Simulation summary

Within LC-ωPBE-D3(BJ)/SMD//B3LYP-D4, the aqueous-phase reaction between H3PO4 and SiF2(OH)(CH2SiH3) giving SiF2(OH)(OP(O)(OH)2) and SiH3(CH3) (undissociated molecules at 1 mol/L in pure water, no explicit solvent) (remark: checked against only a few measurements) is found to have a ΔG of reaction (25 °C) of -62.5 kJ/mol.
Within ωB97M-V/SMD//B3LYP-D4, the reaction of SiH(CH3)3 with H2O in water to give Si(OH)(CH3)3 and H2 (undissociated molecules at 1 mol/L in pure water, no explicit solvent) (remark: checked against only a few measurements) is found to have a ΔG of reaction (25 °C) of -78.4 kJ/mol and an electronic energy difference ΔEel (products minus reactants) of -64.7 kJ/mol.
the reaction of Si(CH3)3(OSi(OH)3) with HF in water to form Si(OH)(CH3)3 and SiF(OH)3 (undissociated molecules at 1 mol/L in pure water, no explicit solvent) was studied in DLPNO-CCSD(T)/CBS//B3LYP-D4 plus ωB97M-V/SMD solvation (remark: checked against only a few measurements; the continuum hydrates HF too weakly), where its ΔG of reaction (25 °C) equals -28.3 kJ/mol.
Within ωB97M-V/SMD//B3LYP-D4, the aqueous reaction NH2OH + H15FOSi10 (SMILES O[Si]1(F)[SiH]2[SiH2][SiH]3[SiH2][SiH]([SiH2]2)[SiH2][SiH]1[SiH2]3) → H18FNO2Si10 (SMILES NO[Si](O)(F)[SiH]1[SiH2][SiH]2[SiH2][SiH2][SiH2][SiH]([SiH2]2)[SiH2]1) (undissociated molecules at 1 mol/L in pure water, no explicit solvent) (remark: checked against only a few measurements) is found to have a ΔG of reaction (25 °C) of -69.2 kJ/mol and an electronic energy difference ΔEel (products minus reactants) of -108.9 kJ/mol.
the reaction of H2O2 with GeF(OH)2(GeH3) in water to give H2O and GeF(OH)2(OGeH3) (undissociated molecules at 1 mol/L in pure water, no explicit solvent) was studied in ωB97M-V/SMD//B3LYP-D4 (remark: checked against only a few measurements), where its ΔG of reaction (25 °C) equals -352.3 kJ/mol and its electronic energy difference ΔEel (products minus reactants) equals -367.3 kJ/mol.
Within PBE0-D3(BJ)/SMD//B3LYP-D4, the reaction of S(O)2(OH)(OOH) with SiH2(GeH3)2 in water to give H2SO4 and SiH(OH)(GeH3)2 (undissociated molecules at 1 mol/L in pure water, no explicit solvent) (remark: checked against only a few measurements) is found to have a ΔG of reaction (25 °C) of -417.5 kJ/mol.
the reaction of HCl with Al(OH)2(AsH2)(H2O) in water to give AsH3 and AlCl(OH)2(H2O) (undissociated molecules at 1 mol/L in pure water, no explicit solvent) was studied in ωB97M-V/SMD//B3LYP-D4 (remark: checked against only a few measurements), where its ΔG of reaction (25 °C) equals -123.7 kJ/mol and its electronic energy difference ΔEel (products minus reactants) equals -121.5 kJ/mol.
Within r2SCAN-D4/SMD//B3LYP-D4, the reaction of HOCl with SiH2(OH)(SiH3) in water to give HCl and SiH2(OH)(OSiH3) (undissociated molecules at 1 mol/L in pure water, no explicit solvent) (remark: checked against only a few measurements) is found to have a ΔG of reaction (25 °C) of -443.8 kJ/mol.
Within PBE0-D3(BJ)/SMD//B3LYP-D4, the reaction of S(O)2(OH)(OOH) with GeH(OH)(SiH3)2 in water to give H2SO4 and GeH(OH)(SiH3)(OSiH3) (undissociated molecules at 1 mol/L in pure water, no explicit solvent) (remark: checked against only a few measurements) is found to have a ΔG of reaction (25 °C) of -447.3 kJ/mol.
the solution-phase reaction H2O2 + Si(OH)3(Ge(SiH3)3) → H2O + Si(OH)3(OGe(SiH3)3) (solvent: water) (undissociated molecules at 1 mol/L in pure water, no explicit solvent) was studied in DLPNO-CCSD(T)/CBS//B3LYP-D4 plus ωB97M-V/SMD solvation (remark: checked against only a few measurements), where its ΔG of reaction (25 °C) equals -446.1 kJ/mol.
Within r2SCAN-D4/SMD//B3LYP-D4, the aqueous reaction CH3C(O)OOH + H10Si5 (SMILES [SiH2]1[SiH2][SiH2][SiH2][SiH2]1) → CH3COOH + H10OSi5 (SMILES O1[SiH2][SiH2][SiH2][SiH2][SiH2]1) (undissociated molecules at 1 mol/L in pure water, no explicit solvent) (remark: checked against only a few measurements) is found to have a ΔG of reaction (25 °C) of -469.4 kJ/mol.
Within ωB97M-V/SMD//B3LYP-D4, the aqueous reaction SiF(OH)2(CH3) + NH2OH → CH4 + SiF(OH)2(ONH2) (undissociated molecules at 1 mol/L in pure water, no explicit solvent) (remark: checked against only a few measurements) is found to have a ΔG of reaction (25 °C) of -78.4 kJ/mol and an electronic energy difference ΔEel (products minus reactants) of -80.7 kJ/mol.